## one Li atom on suspended single-layer 1H-WS2 with a pair of neighbouring V_S in the upper face
rev-vdW-DF2 on r2SCAN+rVV10 geometries results
remark: not checked against measurements
top-to-bottom penetration barrier (E_b) from the as-landed adsorbed state: 5.15 eV
activation energy for passing through the sheet from below, starting from the landing site: 5.08 eV